Calculated properties

A Fe-on-Al substitution in GaAlSb2 (P-4m2) (ordered phase of the alloy) was studied in HSE, where its closest iron–antimony distance, charge state 0 equals 2.63 Å, its displacement of Fe from the lattice site in charge state 0 equals 0.02 Å, its closest iron–antimony distance, charge state -1 equals 2.64 Å and its displacement of Fe from the lattice site in charge state -1 equals 0.02 Å.